Relaxed structures from a DFT study of Cu6Sn5 (C2/c); η′-phase structure, axes b < c < a, β = 98°, in shear on (110) along [-110]

They can include metastable forms, forms that only their symmetry keeps from distorting, and reference structures, such as a clean host or a free molecule. Many lattices were held, and may come from another functional.

The crystal (Cu6Sn5), relaxed in r2SCAN with its shear strain held at 1.4% and its other strains free:
{"group": "P-1", "cell": {"a": 6.564, "b": 6.6, "c": 9.804, "alpha": 82.82, "beta": 82.89, "gamma": 67.7}, "sites": [["Cu", "1a", 0, 0, 0], ["Cu", "1b", 0, 0, 0.5], ["Cu", "2i", 0.1609, 0.8389, 0.75], ["Cu", "2i", 0.1889, 0.1986, 0.609], ["Cu", "2i", 0.1983, 0.1895, 0.1088], ["Cu", "2i", 0.3734, 0.4244, 0.7033], ["Cu", "2i", 0.4246, 0.3735, 0.2031], ["Sn", "2i", 0.0572, 0.3709, 0.3572], ["Sn", "2i", 0.1991, 0.8011, 0.2497], ["Sn", "2i", 0.2276, 0.5555, 0.9707], ["Sn", "2i", 0.371, 0.0571, 0.8571], ["Sn", "2i", 0.4446, 0.7721, 0.5293]]}

The crystal (Cu6Sn5), relaxed in r2SCAN with its shear strain held at 3.5% and its other strains free:
{"group": "P-1", "cell": {"a": 6.518, "b": 6.605, "c": 9.807, "alpha": 82.61, "beta": 82.8, "gamma": 68.7}, "sites": [["Cu", "1a", 0, 0, 0], ["Cu", "1b", 0, 0, 0.5], ["Cu", "2i", 0.1598, 0.84, 0.75], ["Cu", "2i", 0.1884, 0.1997, 0.6092], ["Cu", "2i", 0.1987, 0.1902, 0.1085], ["Cu", "2i", 0.3729, 0.4251, 0.7034], ["Cu", "2i", 0.426, 0.373, 0.2028], ["Sn", "2i", 0.0568, 0.3722, 0.3574], ["Sn", "2i", 0.1994, 0.8007, 0.2489], ["Sn", "2i", 0.2262, 0.5578, 0.9712], ["Sn", "2i", 0.3728, 0.0563, 0.8571], ["Sn", "2i", 0.4428, 0.7728, 0.5291]]}

The crystal (Cu6Sn5), relaxed in r2SCAN with its shear strain held at 7% and its other strains free:
{"group": "P-1", "cell": {"a": 6.459, "b": 6.616, "c": 9.802, "alpha": 82.21, "beta": 82.66, "gamma": 70.43}, "sites": [["Cu", "1a", 0, 0, 0], ["Cu", "1b", 0, 0, 0.5], ["Cu", "2i", 0.1579, 0.8422, 0.7495], ["Cu", "2i", 0.1872, 0.2016, 0.6094], ["Cu", "2i", 0.1998, 0.1908, 0.1079], ["Cu", "2i", 0.3723, 0.4264, 0.7033], ["Cu", "2i", 0.4289, 0.3708, 0.2023], ["Sn", "2i", 0.0561, 0.3741, 0.3573], ["Sn", "2i", 0.2001, 0.7996, 0.2476], ["Sn", "2i", 0.2234, 0.562, 0.9722], ["Sn", "2i", 0.3753, 0.0553, 0.8571], ["Sn", "2i", 0.4405, 0.7737, 0.5286]]}

The crystal (Cu6Sn5), relaxed in r2SCAN with its shear strain held at 10.5% and its other strains free:
{"group": "P-1", "cell": {"a": 6.42, "b": 6.626, "c": 9.777, "alpha": 81.92, "beta": 82.65, "gamma": 72.25}, "sites": [["Cu", "1a", 0, 0, 0], ["Cu", "1b", 0, 0, 0.5], ["Cu", "2i", 0.1562, 0.845, 0.7489], ["Cu", "2i", 0.1854, 0.2041, 0.6098], ["Cu", "2i", 0.2012, 0.1912, 0.1073], ["Cu", "2i", 0.3715, 0.4279, 0.703], ["Cu", "2i", 0.4322, 0.3681, 0.2018], ["Sn", "2i", 0.0558, 0.3761, 0.3569], ["Sn", "2i", 0.201, 0.7989, 0.2469], ["Sn", "2i", 0.2206, 0.566, 0.9731], ["Sn", "2i", 0.3776, 0.0548, 0.8571], ["Sn", "2i", 0.4387, 0.7751, 0.528]]}

The crystal (Cu6Sn5), relaxed in r2SCAN with its shear strain held at 14% and its other strains free:
{"group": "P-1", "cell": {"a": 6.395, "b": 6.64, "c": 9.754, "alpha": 81.54, "beta": 82.65, "gamma": 74.08}, "sites": [["Cu", "1a", 0, 0, 0], ["Cu", "1b", 0, 0, 0.5], ["Cu", "2i", 0.154, 0.8482, 0.7485], ["Cu", "2i", 0.1834, 0.2068, 0.6099], ["Cu", "2i", 0.2023, 0.1913, 0.1069], ["Cu", "2i", 0.3703, 0.4298, 0.7028], ["Cu", "2i", 0.4362, 0.3639, 0.2018], ["Sn", "2i", 0.0558, 0.3778, 0.3564], ["Sn", "2i", 0.2017, 0.7981, 0.2465], ["Sn", "2i", 0.218, 0.57, 0.9745], ["Sn", "2i", 0.3794, 0.055, 0.8573], ["Sn", "2i", 0.4368, 0.7767, 0.5272]]}

The crystal (Cu6Sn5), relaxed in r2SCAN with its shear strain held at 17.5% and its other strains free:
{"group": "P-1", "cell": {"a": 6.381, "b": 6.653, "c": 9.741, "alpha": 81.09, "beta": 82.7, "gamma": 75.93}, "sites": [["Cu", "1a", 0, 0, 0], ["Cu", "1b", 0, 0, 0.5], ["Cu", "2i", 0.1519, 0.8516, 0.7478], ["Cu", "2i", 0.182, 0.2097, 0.6099], ["Cu", "2i", 0.2031, 0.1917, 0.1064], ["Cu", "2i", 0.3683, 0.4327, 0.7028], ["Cu", "2i", 0.4429, 0.3559, 0.202], ["Sn", "2i", 0.0573, 0.3794, 0.3552], ["Sn", "2i", 0.2016, 0.7981, 0.2464], ["Sn", "2i", 0.2154, 0.5742, 0.9764], ["Sn", "2i", 0.3805, 0.0566, 0.8576], ["Sn", "2i", 0.4348, 0.7786, 0.5262]]}

The crystal (Cu6Sn5), relaxed in r2SCAN with its shear strain held at 21% and its other strains free:
{"group": "P-1", "cell": {"a": 6.393, "b": 6.646, "c": 9.731, "alpha": 80.85, "beta": 83.03, "gamma": 77.91}, "sites": [["Cu", "1a", 0, 0, 0], ["Cu", "1b", 0, 0, 0.5], ["Cu", "2i", 0.1527, 0.8508, 0.7454], ["Cu", "2i", 0.1811, 0.2138, 0.6096], ["Cu", "2i", 0.2012, 0.1955, 0.1055], ["Cu", "2i", 0.3577, 0.4452, 0.7024], ["Cu", "2i", 0.4579, 0.3364, 0.2018], ["Sn", "2i", 0.0697, 0.3803, 0.3523], ["Sn", "2i", 0.1954, 0.8084, 0.2482], ["Sn", "2i", 0.2135, 0.58, 0.9807], ["Sn", "2i", 0.3775, 0.068, 0.8572], ["Sn", "2i", 0.4334, 0.781, 0.5221]]}

The crystal (Cu6Sn5), relaxed in r2SCAN with its shear strain held at 24.5% and its other strains free:
{"group": "P-1", "cell": {"a": 6.511, "b": 6.597, "c": 9.7, "alpha": 82.38, "beta": 82.69, "gamma": 80.32}, "sites": [["Cu", "1a", 0, 0, 0], ["Cu", "1b", 0, 0, 0.5], ["Cu", "2i", 0.1447, 0.8631, 0.7466], ["Cu", "2i", 0.1894, 0.2172, 0.1036], ["Cu", "2i", 0.1956, 0.2154, 0.6061], ["Cu", "2i", 0.3045, 0.4907, 0.7074], ["Cu", "2i", 0.483, 0.2882, 0.2053], ["Sn", "2i", 0.0997, 0.3775, 0.3508], ["Sn", "2i", 0.1823, 0.8308, 0.2485], ["Sn", "2i", 0.2117, 0.593, 0.9824], ["Sn", "2i", 0.3651, 0.1123, 0.8527], ["Sn", "2i", 0.4162, 0.7935, 0.5172]]}

The crystal (Cu6Sn5), relaxed in r2SCAN with its shear strain held at 19.25% and its other strains free:
{"group": "P-1", "cell": {"a": 6.38, "b": 6.65, "c": 9.741, "alpha": 80.93, "beta": 82.83, "gamma": 76.91}, "sites": [["Cu", "1a", 0, 0, 0], ["Cu", "1b", 0, 0, 0.5], ["Cu", "2i", 0.1526, 0.8511, 0.7467], ["Cu", "2i", 0.1815, 0.2116, 0.6097], ["Cu", "2i", 0.2027, 0.1929, 0.1061], ["Cu", "2i", 0.3642, 0.4373, 0.7028], ["Cu", "2i", 0.45, 0.3474, 0.2018], ["Sn", "2i", 0.0626, 0.3797, 0.3539], ["Sn", "2i", 0.1991, 0.802, 0.2472], ["Sn", "2i", 0.2142, 0.5769, 0.9784], ["Sn", "2i", 0.3794, 0.061, 0.8575], ["Sn", "2i", 0.434, 0.7796, 0.5244]]}

The crystal (Cu6Sn5), relaxed in PBEsol with its shear strain held at 1.4% and its other strains free:
{"group": "P-1", "cell": {"a": 6.528, "b": 6.561, "c": 9.749, "alpha": 82.79, "beta": 82.85, "gamma": 67.75}, "sites": [["Cu", "1a", 0, 0, 0], ["Cu", "1b", 0, 0, 0.5], ["Cu", "2i", 0.1596, 0.8403, 0.75], ["Cu", "2i", 0.1888, 0.1982, 0.61], ["Cu", "2i", 0.198, 0.1893, 0.1097], ["Cu", "2i", 0.3707, 0.4267, 0.7037], ["Cu", "2i", 0.4269, 0.3709, 0.2034], ["Sn", "2i", 0.0581, 0.37, 0.3578], ["Sn", "2i", 0.2009, 0.7992, 0.2496], ["Sn", "2i", 0.2278, 0.5558, 0.9715], ["Sn", "2i", 0.3702, 0.058, 0.8576], ["Sn", "2i", 0.4443, 0.7718, 0.5285]]}

The crystal (Cu6Sn5), relaxed in PBEsol with its shear strain held at 3.5% and its other strains free:
{"group": "P-1", "cell": {"a": 6.483, "b": 6.566, "c": 9.751, "alpha": 82.59, "beta": 82.76, "gamma": 68.76}, "sites": [["Cu", "1a", 0, 0, 0], ["Cu", "1b", 0, 0, 0.5], ["Cu", "2i", 0.1585, 0.8413, 0.75], ["Cu", "2i", 0.1884, 0.1992, 0.6101], ["Cu", "2i", 0.1985, 0.1899, 0.1095], ["Cu", "2i", 0.3702, 0.4277, 0.7036], ["Cu", "2i", 0.4283, 0.3703, 0.203], ["Sn", "2i", 0.0579, 0.3711, 0.3579], ["Sn", "2i", 0.2012, 0.7988, 0.249], ["Sn", "2i", 0.2265, 0.5578, 0.9718], ["Sn", "2i", 0.3717, 0.0575, 0.8576], ["Sn", "2i", 0.4427, 0.7724, 0.5282]]}

The crystal (Cu6Sn5), relaxed in PBEsol with its shear strain held at 7% and its other strains free:
{"group": "P-1", "cell": {"a": 6.427, "b": 6.576, "c": 9.738, "alpha": 82.22, "beta": 82.65, "gamma": 70.5}, "sites": [["Cu", "1a", 0, 0, 0], ["Cu", "1b", 0, 0, 0.5], ["Cu", "2i", 0.157, 0.8436, 0.7494], ["Cu", "2i", 0.1872, 0.2015, 0.6103], ["Cu", "2i", 0.1995, 0.1905, 0.109], ["Cu", "2i", 0.3695, 0.4291, 0.7037], ["Cu", "2i", 0.4311, 0.3681, 0.2025], ["Sn", "2i", 0.0573, 0.373, 0.3577], ["Sn", "2i", 0.2017, 0.7979, 0.2478], ["Sn", "2i", 0.2239, 0.5616, 0.9727], ["Sn", "2i", 0.3742, 0.0567, 0.8576], ["Sn", "2i", 0.4403, 0.7735, 0.5275]]}

The crystal (Cu6Sn5), relaxed in PBEsol with its shear strain held at 10.5% and its other strains free:
{"group": "P-1", "cell": {"a": 6.391, "b": 6.586, "c": 9.707, "alpha": 81.97, "beta": 82.64, "gamma": 72.33}, "sites": [["Cu", "1a", 0, 0, 0], ["Cu", "1b", 0, 0, 0.5], ["Cu", "2i", 0.1551, 0.8465, 0.7488], ["Cu", "2i", 0.1854, 0.204, 0.6105], ["Cu", "2i", 0.2008, 0.1905, 0.1087], ["Cu", "2i", 0.3685, 0.4306, 0.7037], ["Cu", "2i", 0.4346, 0.3645, 0.2024], ["Sn", "2i", 0.0569, 0.3751, 0.3573], ["Sn", "2i", 0.2025, 0.7969, 0.2471], ["Sn", "2i", 0.2216, 0.5651, 0.9736], ["Sn", "2i", 0.3762, 0.0565, 0.8577], ["Sn", "2i", 0.4384, 0.7748, 0.5268]]}

The crystal (Cu6Sn5), relaxed in PBEsol with its shear strain held at 14% and its other strains free:
{"group": "P-1", "cell": {"a": 6.37, "b": 6.599, "c": 9.68, "alpha": 81.63, "beta": 82.62, "gamma": 74.18}, "sites": [["Cu", "1a", 0, 0, 0], ["Cu", "1b", 0, 0, 0.5], ["Cu", "2i", 0.1533, 0.8492, 0.7486], ["Cu", "2i", 0.184, 0.2064, 0.6106], ["Cu", "2i", 0.2021, 0.1901, 0.1086], ["Cu", "2i", 0.3665, 0.433, 0.7036], ["Cu", "2i", 0.4389, 0.3597, 0.2026], ["Sn", "2i", 0.0572, 0.3769, 0.3568], ["Sn", "2i", 0.2029, 0.7963, 0.2468], ["Sn", "2i", 0.2195, 0.5682, 0.9749], ["Sn", "2i", 0.3778, 0.0573, 0.8578], ["Sn", "2i", 0.436, 0.7766, 0.5258]]}

The crystal (Cu6Sn5), relaxed in PBEsol with its shear strain held at 17.5% and its other strains free:
{"group": "P-1", "cell": {"a": 6.355, "b": 6.609, "c": 9.668, "alpha": 81.16, "beta": 82.71, "gamma": 76.03}, "sites": [["Cu", "1a", 0, 0, 0], ["Cu", "1b", 0, 0, 0.5], ["Cu", "2i", 0.1527, 0.8509, 0.7478], ["Cu", "2i", 0.1827, 0.2089, 0.6106], ["Cu", "2i", 0.2027, 0.1904, 0.1081], ["Cu", "2i", 0.3634, 0.4365, 0.7037], ["Cu", "2i", 0.4448, 0.3523, 0.2029], ["Sn", "2i", 0.0594, 0.3785, 0.3557], ["Sn", "2i", 0.2017, 0.7977, 0.2469], ["Sn", "2i", 0.2178, 0.5717, 0.9769], ["Sn", "2i", 0.3786, 0.0593, 0.8581], ["Sn", "2i", 0.4341, 0.7783, 0.5243]]}

The crystal (Cu6Sn5), relaxed in PBEsol with its shear strain held at 21% and its other strains free:
{"group": "P-1", "cell": {"a": 6.369, "b": 6.597, "c": 9.656, "alpha": 81.03, "beta": 82.93, "gamma": 78.04}, "sites": [["Cu", "1a", 0, 0, 0], ["Cu", "1b", 0, 0, 0.5], ["Cu", "2i", 0.1527, 0.8509, 0.7463], ["Cu", "2i", 0.1833, 0.2118, 0.6102], ["Cu", "2i", 0.2, 0.1948, 0.1072], ["Cu", "2i", 0.3512, 0.4492, 0.7044], ["Cu", "2i", 0.458, 0.334, 0.2031], ["Sn", "2i", 0.0704, 0.3796, 0.3537], ["Sn", "2i", 0.1962, 0.8072, 0.2484], ["Sn", "2i", 0.2166, 0.5774, 0.9811], ["Sn", "2i", 0.3761, 0.0702, 0.858], ["Sn", "2i", 0.4315, 0.7807, 0.5205]]}

The crystal (Cu6Sn5), relaxed in PBEsol with its shear strain held at 24.5% and its other strains free:
{"group": "P-1", "cell": {"a": 6.457, "b": 6.558, "c": 9.628, "alpha": 82.05, "beta": 82.92, "gamma": 80.32}, "sites": [["Cu", "1a", 0, 0, 0], ["Cu", "1b", 0, 0, 0.5], ["Cu", "2i", 0.1481, 0.859, 0.7458], ["Cu", "2i", 0.188, 0.2156, 0.1045], ["Cu", "2i", 0.1942, 0.2129, 0.6079], ["Cu", "2i", 0.3111, 0.4835, 0.7081], ["Cu", "2i", 0.4783, 0.295, 0.2059], ["Sn", "2i", 0.0949, 0.3792, 0.3524], ["Sn", "2i", 0.1822, 0.8297, 0.2489], ["Sn", "2i", 0.2159, 0.5912, 0.9844], ["Sn", "2i", 0.3687, 0.104, 0.8559], ["Sn", "2i", 0.4201, 0.7876, 0.5155]]}

The crystal (Cu6Sn5), relaxed in PBEsol with its shear strain held at 19.25% and its other strains free:
{"group": "P-1", "cell": {"a": 6.356, "b": 6.607, "c": 9.664, "alpha": 81.03, "beta": 82.8, "gamma": 77.01}, "sites": [["Cu", "1a", 0, 0, 0], ["Cu", "1b", 0, 0, 0.5], ["Cu", "2i", 0.1527, 0.8509, 0.747], ["Cu", "2i", 0.1825, 0.2104, 0.6105], ["Cu", "2i", 0.2021, 0.1917, 0.1078], ["Cu", "2i", 0.3589, 0.4412, 0.7041], ["Cu", "2i", 0.4505, 0.3449, 0.203], ["Sn", "2i", 0.0637, 0.3791, 0.3549], ["Sn", "2i", 0.1999, 0.8009, 0.2474], ["Sn", "2i", 0.2169, 0.5743, 0.9787], ["Sn", "2i", 0.3778, 0.0632, 0.8581], ["Sn", "2i", 0.4331, 0.7792, 0.5227]]}

The crystal (Cu6Sn5), relaxed in RPBE with its shear strain held at 1.4% and its other strains free:
{"group": "P-1", "cell": {"a": 6.728, "b": 6.761, "c": 10.052, "alpha": 82.76, "beta": 82.81, "gamma": 67.75}, "sites": [["Cu", "1a", 0, 0, 0], ["Cu", "1b", 0, 0, 0.5], ["Cu", "2i", 0.1596, 0.8402, 0.75], ["Cu", "2i", 0.1882, 0.1987, 0.6098], ["Cu", "2i", 0.1985, 0.1886, 0.1096], ["Cu", "2i", 0.37, 0.427, 0.704], ["Cu", "2i", 0.4272, 0.3701, 0.2038], ["Sn", "2i", 0.0583, 0.3699, 0.3575], ["Sn", "2i", 0.2011, 0.799, 0.2497], ["Sn", "2i", 0.2271, 0.556, 0.9718], ["Sn", "2i", 0.37, 0.0582, 0.8574], ["Sn", "2i", 0.444, 0.7726, 0.5282]]}

The crystal (Cu6Sn5), relaxed in RPBE with its shear strain held at 3.5% and its other strains free:
{"group": "P-1", "cell": {"a": 6.683, "b": 6.764, "c": 10.056, "alpha": 82.55, "beta": 82.72, "gamma": 68.77}, "sites": [["Cu", "1a", 0, 0, 0], ["Cu", "1b", 0, 0, 0.5], ["Cu", "2i", 0.1586, 0.8413, 0.7499], ["Cu", "2i", 0.1879, 0.1998, 0.6099], ["Cu", "2i", 0.1991, 0.1891, 0.1094], ["Cu", "2i", 0.3694, 0.4281, 0.704], ["Cu", "2i", 0.4287, 0.3694, 0.2033], ["Sn", "2i", 0.0582, 0.371, 0.3575], ["Sn", "2i", 0.2014, 0.7986, 0.249], ["Sn", "2i", 0.2258, 0.5581, 0.9722], ["Sn", "2i", 0.3714, 0.0579, 0.8574], ["Sn", "2i", 0.4424, 0.7731, 0.528]]}

The crystal (Cu6Sn5), relaxed in RPBE with its shear strain held at 7% and its other strains free:
{"group": "P-1", "cell": {"a": 6.623, "b": 6.779, "c": 10.04, "alpha": 82.2, "beta": 82.67, "gamma": 70.49}, "sites": [["Cu", "1a", 0, 0, 0], ["Cu", "1b", 0, 0, 0.5], ["Cu", "2i", 0.157, 0.8436, 0.7491], ["Cu", "2i", 0.1866, 0.2019, 0.6102], ["Cu", "2i", 0.1999, 0.19, 0.1088], ["Cu", "2i", 0.3686, 0.4295, 0.7041], ["Cu", "2i", 0.4318, 0.3668, 0.2028], ["Sn", "2i", 0.0581, 0.3725, 0.3574], ["Sn", "2i", 0.2017, 0.7977, 0.2475], ["Sn", "2i", 0.2233, 0.562, 0.973], ["Sn", "2i", 0.3737, 0.0572, 0.8574], ["Sn", "2i", 0.4404, 0.7737, 0.5273]]}

The crystal (Cu6Sn5), relaxed in RPBE with its shear strain held at 10.5% and its other strains free:
{"group": "P-1", "cell": {"a": 6.587, "b": 6.791, "c": 10.009, "alpha": 81.94, "beta": 82.63, "gamma": 72.31}, "sites": [["Cu", "1a", 0, 0, 0], ["Cu", "1b", 0, 0, 0.5], ["Cu", "2i", 0.155, 0.8465, 0.7487], ["Cu", "2i", 0.1849, 0.2045, 0.6104], ["Cu", "2i", 0.2012, 0.19, 0.1086], ["Cu", "2i", 0.367, 0.4314, 0.7042], ["Cu", "2i", 0.4356, 0.3632, 0.2026], ["Sn", "2i", 0.0579, 0.3744, 0.357], ["Sn", "2i", 0.2025, 0.7968, 0.2468], ["Sn", "2i", 0.2206, 0.5656, 0.9741], ["Sn", "2i", 0.3758, 0.0571, 0.8574], ["Sn", "2i", 0.4385, 0.7751, 0.5266]]}

The crystal (Cu6Sn5), relaxed in RPBE with its shear strain held at 14% and its other strains free:
{"group": "P-1", "cell": {"a": 6.565, "b": 6.803, "c": 9.982, "alpha": 81.61, "beta": 82.56, "gamma": 74.17}, "sites": [["Cu", "1a", 0, 0, 0], ["Cu", "1b", 0, 0, 0.5], ["Cu", "2i", 0.153, 0.8495, 0.7484], ["Cu", "2i", 0.1837, 0.2068, 0.6104], ["Cu", "2i", 0.2027, 0.1898, 0.1083], ["Cu", "2i", 0.3646, 0.4341, 0.7041], ["Cu", "2i", 0.44, 0.3584, 0.2027], ["Sn", "2i", 0.0582, 0.3763, 0.3564], ["Sn", "2i", 0.203, 0.7962, 0.2467], ["Sn", "2i", 0.2182, 0.5691, 0.9755], ["Sn", "2i", 0.3776, 0.0578, 0.8574], ["Sn", "2i", 0.436, 0.777, 0.5256]]}

The crystal (Cu6Sn5), relaxed in RPBE with its shear strain held at 17.5% and its other strains free:
{"group": "P-1", "cell": {"a": 6.553, "b": 6.808, "c": 9.972, "alpha": 81.22, "beta": 82.66, "gamma": 76.05}, "sites": [["Cu", "1a", 0, 0, 0], ["Cu", "1b", 0, 0, 0.5], ["Cu", "2i", 0.1525, 0.8505, 0.7475], ["Cu", "2i", 0.1829, 0.209, 0.6104], ["Cu", "2i", 0.2028, 0.1908, 0.1078], ["Cu", "2i", 0.3598, 0.4391, 0.7044], ["Cu", "2i", 0.4477, 0.349, 0.203], ["Sn", "2i", 0.0618, 0.3781, 0.3553], ["Sn", "2i", 0.2013, 0.799, 0.2468], ["Sn", "2i", 0.2161, 0.5732, 0.978], ["Sn", "2i", 0.378, 0.061, 0.8576], ["Sn", "2i", 0.4337, 0.7787, 0.5237]]}

The crystal (Cu6Sn5), relaxed in RPBE with its shear strain held at 21% and its other strains free:
{"group": "P-1", "cell": {"a": 6.593, "b": 6.781, "c": 9.96, "alpha": 81.27, "beta": 82.91, "gamma": 78.17}, "sites": [["Cu", "1a", 0, 0, 0], ["Cu", "1b", 0, 0, 0.5], ["Cu", "2i", 0.1519, 0.851, 0.7467], ["Cu", "2i", 0.1891, 0.2093, 0.609], ["Cu", "2i", 0.1979, 0.1993, 0.106], ["Cu", "2i", 0.3361, 0.4605, 0.7054], ["Cu", "2i", 0.4641, 0.3263, 0.2029], ["Sn", "2i", 0.0792, 0.378, 0.353], ["Sn", "2i", 0.1894, 0.815, 0.2495], ["Sn", "2i", 0.2146, 0.5813, 0.9833], ["Sn", "2i", 0.3745, 0.0787, 0.8567], ["Sn", "2i", 0.4271, 0.7835, 0.5186]]}

The crystal (Cu6Sn5), relaxed in RPBE with its shear strain held at 20.12% and its other strains free:
{"group": "P-1", "cell": {"a": 6.565, "b": 6.796, "c": 9.974, "alpha": 81.09, "beta": 82.81, "gamma": 77.57}, "sites": [["Cu", "1a", 0, 0, 0], ["Cu", "1b", 0, 0, 0.5], ["Cu", "2i", 0.1526, 0.8502, 0.7467], ["Cu", "2i", 0.1857, 0.2095, 0.6097], ["Cu", "2i", 0.2009, 0.1947, 0.1068], ["Cu", "2i", 0.3475, 0.4504, 0.705], ["Cu", "2i", 0.4575, 0.3359, 0.2029], ["Sn", "2i", 0.0716, 0.3782, 0.3539], ["Sn", "2i", 0.1948, 0.8077, 0.2484], ["Sn", "2i", 0.2148, 0.5782, 0.9815], ["Sn", "2i", 0.3763, 0.07, 0.8573], ["Sn", "2i", 0.4303, 0.7811, 0.5206]]}

The crystal (Cu6Sn5), relaxed in RPBE with its shear strain held at 19.25% and its other strains free:
{"group": "P-1", "cell": {"a": 6.554, "b": 6.804, "c": 9.976, "alpha": 81.07, "beta": 82.74, "gamma": 77.03}, "sites": [["Cu", "1a", 0, 0, 0], ["Cu", "1b", 0, 0, 0.5], ["Cu", "2i", 0.1523, 0.8506, 0.7473], ["Cu", "2i", 0.1846, 0.209, 0.6099], ["Cu", "2i", 0.2024, 0.1923, 0.1073], ["Cu", "2i", 0.3533, 0.4449, 0.7046], ["Cu", "2i", 0.4534, 0.3417, 0.2032], ["Sn", "2i", 0.067, 0.378, 0.3545], ["Sn", "2i", 0.1979, 0.803, 0.2477], ["Sn", "2i", 0.2153, 0.5759, 0.98], ["Sn", "2i", 0.3773, 0.0656, 0.8575], ["Sn", "2i", 0.4312, 0.7803, 0.522]]}
